LaCoNi4 (P6/mmm) by r2SCAN -> maximum magnetic moment on an individual atom 1.72 Bohr magnetons, magnetisation μ$_{0M}$ 0.40 T, magnitude of the spin polarisation P at the Fermi energy 67 %, energy by which FM order is favored over the best competing order 12 meV per magnetic atom
KBaNbO$_{4}$ (P$\bar{1}$) by HSE06 -> calculated E$_{g}$ 5.87 eV
Si$_{2}$O$_{3}$F$_{2}$ (I2$_{1}$3) by r2SCAN -> ρ 1.51 g/cc, energy above the convex hull of competing phases 21 meV atom⁻¹, cohesive energy 5.94 eV per atom
CN2S2Cl2 (Pbcm) by r2SCAN+D4 -> magnetic moment per atom 0.00 Bohr magnetons per atom
Tl$_{2}$AlF$_{5}$ (P4/mmm) by DD-r2SCANH with spin-orbit coupling -> excess of the smallest direct bandgap over the fundamental bandgap at the DD-r2SCANH level 0.14 eV
Ce$_{3}$B$_{2}$N$_{4}$ (Immm) by PBE -> ΔE$_{f}$ -1.36 eV per atom
YAlB4 (Cmmm) by the RPA on formation and cohesion (on PBEsol's orbitals) -> RPA formation energy -0.55 eV per atom, E$_{coh}$ (RPA) 5.41 eV per atom
monoclinic Ga2S3 (Cc) by DD-r2SCANH with spin-orbit coupling -> excess of the smallest direct bandgap over the fundamental bandgap at the DD-r2SCANH level 0.00 eV